Within r2SCAN meta-GGA, Sc3Rh2Sn (P4/mmm) is found to have an average Bader charge of Sc of 1.51 e, an average Bader charge of Rh of -1.72 e and an average Bader charge of Sn of -1.10 e.